formula	symmetry	case	method	remark	substitutional energy [eV]
MoO3-II	-	Ag_Mo defect, 1/8 substitution	r2SCAN+rVV10	doubtful	12.59
monoclinic H3KO2	P21/c	Rb atom occupying a K lattice site, 1 in 8	HSE06 hybrid DFT	doubtful: the cell isn't fully relaxed	0.11
Cu3Nb2O8	No. 2	W_Nb defect, 1/4 substitution	SOGGA11	not the ground state; doubtful: it includes the strain energy of another functional's geometry	1.27
orthorhombic perovskite LaVO3	-	H_O defect (5-fold site), 1/24 substitution	r2SCAN meta-GGA	not the ground state	4.53
Ti7VSi8	No. 47	Ta_Ti defect (site 5 of 5), 1/14 substitution	r2SCAN meta-GGA	-	0.71
Zr5TaSb2	No. 15	P_Sb defect, 1/8 substitution	r2SCAN meta-GGA	-	-0.37
wadsleyite (Mg2SiO4)	-	Pb_Si defect, 1/8 substitution	HSE06 hybrid DFT	-	7.37
AlAs	No. 136	Si_As defect, 1/16 substitution	r2SCAN+D3(BJ)	doubtful: it includes the strain energy of another functional's geometry	2.50
W3S4Te2	Cm	Se substituting for Te (site 1 of 2), 1 in 6	rVV10	-	-0.87
Pd12AgSn3	No. 123	In_Sn defect (site 1 of 2), 1/6 substitution	r2SCAN+SOC	doubtful: it includes the strain energy of another functional's geometry	0.02
MgCu2SiS4	No. 31	Pb_Cu defect, 1/8 substitution	WC	doubtful: it includes the strain energy of another functional's geometry	2.34
Mg2Cd2S3Te	No. 160	I_Te defect, 1/4 substitution	SOGGA	doubtful	0.25
BaAu2SiSe4	No. 23	Sb_Si defect, 1/4 substitution	DFT (PBEsol)	-	1.59
Zr5P2S4	R-3m	Se substituting for P, 1 in 6	r2SCAN meta-GGA	doubtful: it includes the strain energy of another functional's geometry	0.42
Cu2GeS3	Imm2	Bi substituting for Ge, 1 in 5	DFT (PBEsol)	-	0.74
Sc3CoAl3Sn2	No. 157	Cd_Al defect, 1/9 substitution	PET-MAD-S 1.6 (machine-learned potential)	-	0.78
FeGe2	I4/mcm	Pd substituting for Ge, 1 in 16	HSE06 hybrid DFT	doubtful	-0.41
Ba5Nb4O15	No. 164	Bi_Nb defect (6-fold site), 1/4 substitution	DFT (PBEsol)	-	7.24
Zr2Pd9Ge	No. 123	Nb_Zr defect, 1/4 substitution	DFT (PBEsol)	-	1.82
MgRhPdZn	No. 216	Ca_Mg defect, 1/8 substitution	HSE06 hybrid DFT	doubtful	1.07
Cs2KIrO6	No. 225	S_O defect, 1/24 substitution	HSE06 hybrid DFT	-	1.99
InAl7P2As6	No. 6	Pb_Al defect (site 6 of 7), 1/14 substitution	DFT-LDA	doubtful: it includes the strain energy of another functional's geometry	2.04
2H-MoTe2	-	Ir_Mo defect, 1/8 substitution	DFT-LDA	doubtful: it includes the strain energy of another functional's geometry	1.83
Ag7Cu2	No. 164	Pt_Ag defect (site 2 of 4), 1/28 substitution	HSE06 hybrid DFT	doubtful: it includes the strain energy of another functional's geometry	-0.47
Al2SiO5	Pnnm	C substituting for O (site 4 of 4), 1 in 20	DFT (PBEsol)	-	8.97
Ta3Al2C	No. 213	B_C defect, 1/4 substitution	DFT (PBEsol)	-	0.57
Ga6Al2Se5S3	No. 156	Te_S defect (site 2 of 3), 1/9 substitution	vdW-DF	doubtful: it includes the strain energy of another functional's geometry	0.86
alpha-PbO2	Pbcn	Al substituting for Pb, 1 in 8	HSE06 hybrid DFT	doubtful: it includes the strain energy of another functional's geometry	-3.54
NbMo11Al4	No. 38	Cd_Al defect (next to 11 Mo and 1 Nb), 1/8 substitution	DFT (PBEsol)	-	2.21
Mn2Ni5Si	Pbam	Co substituting for Mn, 1 in 8	DFT (PBEsol)	-	0.56
Cd3ZnS2Te2	No. 25	As_Te defect (next to 2 Cd and 2 Zn), 1/8 substitution	r2SCAN meta-GGA	-	1.35
Sn3Si5	No. 115	Ga_Sn defect (site 2 of 2), 1/12 substitution	MS2	doubtful: it includes the strain energy of another functional's geometry	0.16